Computed values

Formula; System; Functional; Average Ti-N bond distance [Å]; Shortest intermolecular H···H distance [Å]; Shortest intermolecular C···H distance [Å]; Shortest intermolecular C···C distance [Å]
solid Ti(C15H28N3)(NMe2)3 (C15H28N3 has SMILES CN(C)C(=NC1CCCCC1)[N-]C1CCCCC1); P21/c molecular crystal with 4 formula units in the primitive unit cell; rev-vdW-DF2; 2.029; 2.08; 2.81; 3.62